Calculated properties

r2SCAN gives TaCoIrCu [#216] a reflection dip wavelength λ_dip of 470 nm and a reflectivity at the bottom of the spectral dip of 45 %. r2SCAN gives Ba4Cu3Ga [#25] a reflection dip wavelength λ_dip of 430 nm and a reflectivity at the bottom of the spectral dip of 39 %. r2SCAN gives BaAgAu2 [#166] a reflection dip wavelength λ_dip of 460 nm and a reflectivity at the bottom of the spectral dip of 39 %. r2SCAN gives TiNbMn4 [#160] a reflection dip wavelength λ_dip of 400 nm and a reflectivity at the bottom of the spectral dip of 53 %. r2SCAN gives SrLaAuGe [#216] a reflection dip wavelength λ_dip of 680 nm and a reflectivity at the bottom of the spectral dip of 48 %. r2SCAN gives Sr2Au3In2 [#63] a reflection dip wavelength λ_dip of 420 nm and a reflectivity at the bottom of the spectral dip of 51 %. r2SCAN gives L12 VCo3 a reflection dip wavelength λ_dip of 500 nm and a reflectivity at the bottom of the spectral dip of 61 %. r2SCAN predicts that BaAg2Au [R3m] has a reflection dip wavelength λ_dip of 420 nm and a reflectivity at the bottom of the spectral dip of 42 %. r2SCAN predicts that HfZr3Cu4 [Cm] has a reflection dip wavelength λ_dip of 410 nm and a reflectivity at the bottom of the spectral dip of 40 %. r2SCAN gives LaYPd4In2 [#187] a reflection dip wavelength λ_dip of 540 nm and a reflectivity at the bottom of the spectral dip of 31 %. r2SCAN predicts that Mg2RuZn3 [#166] has a reflection dip wavelength λ_dip of 600 nm and a reflectivity at the bottom of the spectral dip of 46 %. r2SCAN gives Sc6MnP2 [#189] a reflection dip wavelength λ_dip of 440 nm and a reflectivity at the bottom of the spectral dip of 32 %. r2SCAN gives IrAu2Sn6 [#71] a reflection dip wavelength λ_dip of 410 nm and a reflectivity at the bottom of the spectral dip of 53 %. r2SCAN gives Ba5Ga5Sb [P-6m2] a reflection dip wavelength λ_dip of 420 nm and a reflectivity at the bottom of the spectral dip of 45 %. r2SCAN gives Y2ScIr2 [#127] a reflection dip wavelength λ_dip of 560 nm and a reflectivity at the bottom of the spectral dip of 52 %. r2SCAN gives Hf3Pt12Sn [#123] a reflection dip wavelength λ_dip of 520 nm and a reflectivity at the bottom of the spectral dip of 54 %.